Q: What does r2SCAN meta-GGA give for Zn₃GaO₄ in I4̄2m, tetragonal?
A: The atomic volume is 12.2 A^3/atom.

Task: estimate the r2SCAN+rVV10 result for ZnBe3Se4 in I-42m.
Answer: crystallographic density D_x 4.63 g/cm³, E_hull (compound itself excluded from the hull) 14 meV atom⁻¹ and cohesive energy per atom 3.92 eV/atom

Q: What does r2SCAN meta-GGA give for BaPrAlO₄ in P2₁2₁2₁, orthorhombic (remark: 4f moments left out)?
A: The net magnetization is 0.00 μB/atom.

Q: What does HSE06 hybrid DFT give for Hg₂CdZnTe₄ in I4̄2m, tetragonal?
A: The calculated energy band gap is 0.84 eV.

Q: What does HSE06 hybrid DFT give for Mg₇Ni₄V₃O₁₆ in P2/m, monoclinic?
A: The calculated smallest valence-to-conduction band separation at the same k-point is 2.56 eV, the crystallographic density D_x is 4.61 g/cm³ and the E_hull (compound itself excluded from the hull) is 52 meV atom⁻¹.

Q: What does r2SCAN meta-GGA give for the (100) surface of PbGe53 in F-43m?
A: The E_surf is 1.14 J/m2.

Q: What does the study of a defect (r2SCAN, against HSE06's band edges, with one trapped carrier's self-interaction removed) give for a Ca_Y center in La₅Y₅Th₅H₄O₂₀F₆ in Cm, monoclinic?
A: The impurity formation energy for a Fermi level at the center of the band gap is 2.02 eV.

Task: estimate the r2SCAN meta-GGA result for Lu₂Si₃O₃N₄(001) in P4̄2₁m, tetragonal (remark: may be polar).
Answer: E_surf 3.22 J/m2

Task: estimate the r2SCAN+rVV10 result for the (001) surface of AgNb2F12 in P-1.
Answer: semilocal IP 9.28 eV and semilocal electron affinity χ = E_vac − E_C 7.94 eV

Q: What does r2SCAN+rVV10 give for SnGeTeS in R3m, rhombohedral?
A: The crystallographic density D_x is 5.55 g/cm³, the E_hull (compound itself excluded from the hull) is 76 meV atom⁻¹ and the cohesive energy per atom is 3.50 eV/atom.

Task: estimate the HSE06+D3 result for KSnP in R3m, rhombohedral.
Answer: calculated smallest valence-to-conduction band separation at the same k-point 1.85 eV and crystallographic density D_x 3.77 g/cm³

Task: estimate the derived from HSE06, and from the study of doping limits (r2SCAN+rVV10, against HSE06's band edges) result for Mg₃Si₂Se₆ in P3̄1c, trigonal.
Answer: width of the Fermi-level window between the doping limits 0.99 eV

Task: estimate the r2SCAN meta-GGA result for η-Mo₃Ni₃C.
Answer: formation energy from the elements -0.04 eV/atom

Task: estimate the HSE06 hybrid DFT result for Rb₂GaO₂F in Pna2₁, orthorhombic.
Answer: calculated smallest valence-to-conduction band separation at the same k-point 4.11 eV and calculated energy gap including spin-orbit interaction 4.11 eV

Task: estimate the r2SCAN meta-GGA result for Ni₃InN(130) in Cmcm, orthorhombic (no spin).
Answer: work function φ 4.48 eV

Q: What does r2SCAN+rVV10 give for I-copper tungsten selenide?
A: The modulus of elasticity in shear is 19 GPa and the Young modulus is 48 GPa.

Task: estimate the r2SCAN meta-GGA result for Ni₃In₂Sb in Cmcm, orthorhombic.
Answer: atomic volume 17.1 A^3/atom

Task: estimate the r2SCAN meta-GGA result for NaCa₃Dy₂Ru₆Si₆ in P4mm, tetragonal.
Answer: crystallographic density D_x 5.72 g/cm³, E_hull (compound itself excluded from the hull) 20 meV atom⁻¹ and total DOS at the Fermi energy 0.52 per eV per atom

Q: What does HSE06 hybrid DFT give for CsLaMgTe₂S in Cmc2₁, orthorhombic?
A: The calculated energy band gap is 2.92 eV.

Q: What does r2SCAN meta-GGA give for Rb2TiO3 in P-1?
A: The atomic volume is 20.2 A^3/atom.

Q: What does r2SCAN meta-GGA give for Sc2HfN3 in P63/mmc?
A: The net magnetization is 0.08 μB/atom.

Task: estimate the r2SCAN meta-GGA result for the (31-1) surface of vaterite-type YBO3 in C2/c.
Answer: E_surf 0.93 J/m2

Task: estimate the r2SCAN+rVV10 result for Sr2Ru3O8 in C2/m.
Answer: modulus of elasticity in shear 36 GPa and Young modulus 98 GPa

Task: estimate the r2SCAN meta-GGA result for Nd₃MgAlS₇ in P6₃, hexagonal.
Answer: clamped-ion permittivity ε_∞ computed with the r2SCAN functional 6.14

Task: estimate the r2SCAN+rVV10 result for Ta₅Se₂ in P4/mnc, tetragonal.
Answer: atomic volume 19.4 A^3/atom

Task: estimate the r2SCAN+rVV10 result for AuZn₄ in I4/m, tetragonal.
Answer: elongation of the equilibrium crystal shape 1, flatness of the minimum-surface-energy crystal shape 1.01, Wulff-averaged surface energy 0.86 J/m2, formation energy ΔE_f for a 5 nm crystallite 0.001 eV/atom and Wadell sphericity of the Wulff polyhedron 0.88

Q: What does the study of a defect in DD-RSH-CAM (with r2SCAN's lattice and size correction) give for a Hᵢ center in Ta₂SiO₇ in C2/c, monoclinic?
A: The E_C − E_D (DD-RSH-CAM) is 1.13 eV, the DD-RSH-CAM acceptor transition level of the defect relative to the valence band maximum is 5.47 eV, the DD-RSH-CAM energy separation between the deepest defect level and the nearer of the VBM and CBM is 1.13 eV and the DD-RSH-CAM formation energy of H_i⁺ at the VBM referenced to H₂ gas is -3.74 eV.

Q: What does r2SCAN meta-GGA give for Th₈Co₅Si₉ in Amm2, orthorhombic?
A: The crystallographic density D_x is 8.58 g/cm³, the cohesive energy per atom is 5.77 eV/atom and the total DOS at the Fermi energy is 0.658 per eV per atom.

Q: What does r2SCAN meta-GGA give for lead metaborate in P2₁/c, monoclinic?
A: The modulus of elasticity in shear is 54 GPa and the Young modulus is 139 GPa.

Q: What does HSE06 hybrid DFT give for Si₉C₉F in P3m1, trigonal?
A: The calculated smallest valence-to-conduction band separation at the same k-point is 3.40 eV.

Q: What does r2SCAN+rVV10 give for TiTa₃S₆ in P6₃/mcm, hexagonal?
A: The modulus of elasticity in shear is 78 GPa and the Young modulus is 189 GPa.

Q: What does r2SCAN+rVV10 give for NiAs-type magnesium selenide(202̄3) in P6₃/mmc, hexagonal?
A: The E_surf is 0.79 J/m2.